Task: estimate the HSE06 with spin-orbit coupling result for orthorhombic SiS (Cmc21).
Answer: minimum direct gap minus fundamental gap from HSE06 with spin-orbit coupling 0.14 eV and SOC-induced band gap narrowing (HSE06) 0.00 eV

Task: estimate the r2SCAN result for tetragonal Ga2GeS (I-42d).
Answer: calculated E_g 1.16 eV

Task: estimate the HSE06 result for monoclinic AgMgInS3 (Cm).
Answer: p-type Fermi surface complexity factor calculated with the HSE06 hybrid functional 4.0, m_h* in the lightest direction (HSE06) 0.37 m₀, HSE06 hole effective mass along the heaviest direction 15.79 m₀, smallest HSE06 direct gap between the top two valence bands near the band edge 0.50 eV, assured N_v*K* for holes (HSE06) 3.4 and assured DOS mass m_d* for holes from HSE06 2.13 m₀

Task: estimate the Boltzmann equation in r²SCAN+rVV10 result for chalcopyrite BeSnAs2.
Answer: relative coherence contribution to the lattice thermal conductivity at room temperature (BTE, r2SCAN) 0.46 %, highest-to-lowest directional ratio of lattice thermal conductivity κ_l at room temperature obtained by solving the BTE with r2SCAN force constants 1.14, lattice thermal conductivity along the least conductive direction at room temperature (BTE, r2SCAN) 23.02 W/(m·K), average frequency-normalised phonon linewidth at room temperature (Boltzmann transport, r2SCAN) 0.28 % and direction-averaged lattice contribution to the thermal conductivity at room temperature from Boltzmann transport theory at the r2SCAN level 25.23 W/(m·K)

Q: What does r²SCAN, for the best-conducting or the mean polarisation give for hexagonal Co6Si2B (P-62m) (remark: above a zero of ε1 at 1.42 eV that is too damped to count)?
A: The lowest plasmon resonance energy (max-conductivity or avg. polarization) is 17.88 eV.

Task: estimate the r²SCAN, for one domain at 0 K result for CuZn2AlTe4 (I-4).
Answer: magnitude of the longitudinal piezoelectric coefficient d_33 along c 0.0 pC/N

Task: estimate the r2SCAN result for rhombohedral PtAu3 (R-3m).
Answer: G 32 GPa and E 90 GPa

Q: What does PBEsol give for SrY2O2 (I4/mmm)?
A: The atomic volume is 27.0 Å³/atom.

Q: What does Boltzmann equation in r²SCAN give for cubic Cd3BeTe4 (P-43m) (temperature: 300)?
A: The lattice thermal conductivity (κ_xx + κ_yy + κ_zz)/3 at room temperature in r2SCAN is 4.69 W/(m·K), the lattice thermal conductivity along the least conductive direction at room temperature (BTE, r2SCAN) is 4.69 W/(m·K), the highest-to-lowest directional ratio of lattice thermal conductivity κ_l at room temperature obtained by solving the BTE with r2SCAN force constants is 1.00, the average frequency-normalised phonon linewidth at room temperature (Boltzmann transport, r2SCAN) is 1.18 % and the relative coherence contribution to the lattice thermal conductivity at room temperature (BTE, r2SCAN) is 1.99 %.

Task: estimate the Boltzmann equation in PET-MAD, on a structure that the potential relaxed and DFT didn't result for Li2Zn2W2O9 (P-3c1) (temperature: 300).
Answer: average κ_L at room temperature (MLIP, BTE) 1.61 W/(m·K), lattice thermal conductivity (LTC) along the highest-LTC direction, MLFF-based BTE, 300 K 1.64 W/(m·K), Boltzmann-transport lattice thermal conductivity κ_l along the poorest-conducting direction at room temperature from a machine-learned force field 1.54 W/(m·K), MLIP-based Boltzmann-transport lattice thermal conductivity anisotropy (highest/lowest direction) at room temperature 1.06, MLIP-BTE average κ_lat at room temperature with no isotope scattering 1.66 W/(m·K) and MLIP-BTE average phonon linewidth normalized by frequency at room temperature 5.91 %

Task: estimate the r²SCAN+DMFT at 600 K with a fixed double counting result for antiperovskite Co3SnC (Pm-3m).
Answer: relative resistivity variation (assumed scattering rate 1/τ → 0.1/τ) 69 %

Task: estimate the DD-r²SCANH with spin-orbit coupling result for Rh2O3(II)-type In2O3.
Answer: calculated E_g 3.29 eV
When In2O3 (cubic, Ia-3) is measured, the band gap is 2.8 eV.

Task: estimate the Boltzmann equation in r²SCAN result for tetragonal AgZnInTe3 (I-42d) (temperature: 300).
Answer: lattice thermal conductivity (κ_xx + κ_yy + κ_zz)/3 at room temperature in r2SCAN 2.2 W/(m·K), lattice thermal conductivity along the least conductive direction at room temperature (BTE, r2SCAN) 1.94 W/(m·K), highest-to-lowest directional ratio of lattice thermal conductivity κ_l at room temperature obtained by solving the BTE with r2SCAN force constants 1.23, average frequency-normalised phonon linewidth at room temperature (Boltzmann transport, r2SCAN) 2.52 % and relative coherence contribution to the lattice thermal conductivity at room temperature (BTE, r2SCAN) 6.29 %

Task: estimate the r2SCAN result for triclinic Rb2Li2SiO4 (P-1).
Answer: atomic volume 14.2 Å³/atom

Q: What does r2SCAN give for the (114) face of tetragonal W3Mo4 (I4/mmm)?
A: The work function Φ is 4.10 eV.

Q: What does r²SCAN with independent particles and HSE06's gap give for Ba3In2O6 (I4/mmm) (gap: HSE06, wavelength: 532, thickness: 500)?
A: The polarization anisotropy of the absorption onset is 0.01 eV, the optical absorption coefficient α at 532 nm is 0.00 per μm, the maximum theoretical power conversion efficiency (PCE) of a solar absorber layer 500 nm thick is 4.5 % and the ε_∞ (IPA) is 3.97.